Simulation summary

r2SCAN run on trigonal GaRh4Fe7 (space group P-3m1) finished: maximum on-site magnetic moment = 3.30 μ_B, saturation magnetization = 1.78 T, Fermi-level spin polarization magnitude = 47 %, lowest energy among non-FM spin configurations, referenced to FM = 58 meV per magnetic atom
r2SCAN run on MnAl2Sn (space group P4/nmm) finished: maximum on-site magnetic moment = 3.14 μ_B, saturation magnetization = 0.00 T, Fermi-level spin polarization magnitude = 0.00 %, lowest energy among non-FM spin configurations, referenced to FM = -66 meV per magnetic atom
r2SCAN run on monoclinic InMg2O4 (space group Cm) (remark: the magnetic order is undecided) finished: maximum on-site magnetic moment = 0.09 μ_B, Fermi-level spin polarization magnitude = 87 %
r²SCAN+U run on orthorhombic CuPrO3 (space group Pnma) (remark: 4f moments left out) finished: maximum on-site magnetic moment = 0.81 μ_B, saturation magnetization = 0.00 T, lowest energy among non-FM spin configurations, referenced to FM = -203 meV per magnetic atom
r²SCAN+U run on FeAlO3 (space group C2/m) finished: maximum on-site magnetic moment = 3.73 μ_B, saturation magnetization = 0.00 T, lowest energy among non-FM spin configurations, referenced to FM = -162 meV per magnetic atom; vs expt.: FeAlO3 (orthorhombic, Pna21): saturation moment per atom = 0.08 μB (powder, approximate, spontaneous magnetization per Fe)
r2SCAN run on Ti6MnGe (space group P-6m2) finished: maximum on-site magnetic moment = 3.59 μ_B, saturation magnetization = 0.00 T, Fermi-level spin polarization magnitude = 0.00 %, lowest energy among non-FM spin configurations, referenced to FM = -140 meV per magnetic atom
r2SCAN run on tetragonal Ga3La5Ba (space group I4/mmm) (remark: the magnetic order is undecided) finished: maximum on-site magnetic moment = 0.10 μ_B, saturation magnetization = 0.02 T, Fermi-level spin polarization magnitude = 4 %
r2SCAN run on tetragonal Cr3La (space group I4/mmm) (remark: the magnetic order is undecided) finished: maximum on-site magnetic moment = 3.16 μ_B, saturation magnetization = 0.00 T, Fermi-level spin polarization magnitude = 0.00 %